Formula; System; Theory; Result
gas-phase ligand exchange Hf(N(CH3)2)3Cp + AlH3 → HfH(N(CH3)2)3 + AlH2Cp; -; ωB97X-D3(BJ); "r(Hf–C) of the reacting bond in the first reactant 2.51 Å; BO_Mayer(Hf–C) of the reacting bond in reactant 1 1.60; q_Hirshfeld(Hf) in the first reactant 0.63 e; d(Al–H) of the reacting bond in the second reactant 1.59 Å; Al–H Mayer bond order in the second reactant (reacting bond) 0.95; net atomic charge of Al in the second reactant from Hirshfeld analysis 0.49 e"
gas-phase reaction Hf(MeCp)2(CH3)2 + SiH3OSiOSiH3 → Hf(Si(CH3)(OSiH3)2)(MeCp)2(CH3); "second reactant: a molecular model of a twofold Si, which is a silylene; surface modeled: silica"; ωB97X-D3(BJ); "internuclear distance R(Hf-C) of the ruptured bond in the reaction product 3.88 Å; Mayer bond order (MBO) of the cleaved Hf–C bond in the product 0.00; interatomic distance R(Hf-Si) of the newly created bond in the product 2.70 Å; Mayer bond index for the Hf-Si bond formed in the product 0.84; interatomic distance R(Si-C) of the newly created bond in the product 1.88 Å; Mayer bond index for the Si-C bond formed in the product 1.17"